We ran DFT-HSE06 on the scandium–tantalum complex (ScHf–TaHf) in orthorhombic HfO₂ (Pca2₁, #29) (charge +1, spin 1/2, about C1 symmetry, nucleus: Sc with 7 O at 2.10 to 2.30 Å, part of the defect, 2.15 Å from the atom with the most spin) (remark: not checked against measurements; the electron may be partly the host's own) and found that its nuclear quadrupole coupling constant of ⁴⁵Sc is -17.9 MHz and its asymmetry parameter η is 0.53. When Ru/V(110), single adatom at a close-packed step is calculated with RPBE (remark: the same calculation in r2SCAN+rVV10 missed its lab check on metal adatoms; the program warned about an electronic state), the step-foot adsorption energy, E_ads = E(slab+atom) − E(slab) − E(atom) is -6.739 eV. When MoI₄ adsorbed on the I-precovered (5.6 nm⁻²), Si-terminated (112) surface of tetragonal MoSi₂ (1.24 nm² of surface per periodic cell) is calculated with RPBE//rev-vdW-DF2 (remark: the same calculation in rev-vdW-DF2 missed its lab check on clean surfaces; the surface itself rearranges; an adsorbed state may be short-lived; it may split as it lands; the search may have missed a lower arrangement of the layer; it binds differently on the clean surface), the ΔΔE_ads vs. clean surface (positive = weaker binding) is 2.04 eV. When aq. ClO⁻ oxidation of Si(GeH₃)₃-GeH₃ (Si-Ge bond, cluster model for SiGe) (3 extra explicit waters, c(etchant) = 1 mol/L, oxidation in one step) is calculated with ωB97M-V/C-PCM//B3LYP-D4 (remark: this method missed its lab check; the change with temperature is unreliable; only the oxidant's O transfer was searched, and its Cl transfer may be much faster; ωB97M-V's barriers for Ge and SiGe are far above those from measured etch rates), the log10 of the per-bond transition state theory rate in s⁻¹ at 80 °C in 1 M etchant is 1.4. We ran DD-r2SCAN on the niobium–silicon complex (NbZr–SiZr) in monoclinic ZrO₂ (lowest-energy configuration for each charge state) (remark: the supercell may bias an open shell's anisotropy; not checked against measurements) and found that its algebraically smallest eigenvalue of Pij, the elastic dipole tensor, in the 0 charge state (positive if the crystal expands) is -23.1 eV, its intermediate eigenvalue of the elastic dipole tensor in charge state 0 (positive for lattice expansion) is 3.3 eV and its P1 in the 0 charge state (elastic dipole principal values ordered P1 ≥ P2 ≥ P3, positive for dilatation of the crystal) is 4.5 eV. We ran DD-PBE0 on HSE06 geometries on the zirconium–hydrogen complex (Zr_{Al}–Hᵢ) in AlN (charge -1, spin 1/2, about Cs symmetry, nucleus: Al with 4 N at 1.83 to 1.91 Å, 5.31 Å from the atom with the most spin) (remark: the isotropic part lacks core polarization) and found that its ²⁷Al isotropic hyperfine coupling constant is 19.3 MHz and its b(²⁷Al) = (A∥ − A_iso)/2 is 0.94 MHz. When oxygen vacancy in amorphous indium–tin–zinc oxide (In:Sn:Zn atomic ratio 4:1:1) (site average) is calculated with DD-PBE0 + transition-state theory with r2SCAN prefactors (remark: a learned potential made the glass; not checked against measurements; only 5 of 24 sites gave a value; in r2SCAN it would probably ionise first at most sites; a larger cell would probably lower r2SCAN's barrier at most sites), the log10 of the vacancy hop rate (s⁻¹), lowest-barrier hop, charge state 0, 100 °C is -11.1, the log10 of the vacancy hop rate (s⁻¹), lowest-barrier hop, charge state 0, 250 °C is -3.9 and the log10 of the vacancy hop rate (s⁻¹), lowest-barrier hop, charge state 0, 400 °C is 0.1. When a surface O atom (bonded to H and 2 Ga; 0.1 Å below the adsorbate-free surface's top heavy atom) beside reacted H2S (split into SH (on Ga) and H (on O)) on bare β-Ga2O3(010) (coverage 0.73 per nm²) is calculated with r2SCAN on r2SCAN+rVV10 geometries (remark: the surface is metastable, as it has a lower form; other products may be lower), the ground-state Bader charge of O is -1.29 e and the QTAIM charge of O in the presence of the core hole, including the hole's charge is -0.80 e.